DFT-PBEsol run on LiW6Se8 in R-3 finished: density of states within about 0.4 eV of the Fermi level = 0.524 states/eV per atom
EAM (force field) run on Ti2Ag in I4/mmm, No. 139 (remark: without LO-TO splitting) finished: top optical phonon = 242 cm⁻¹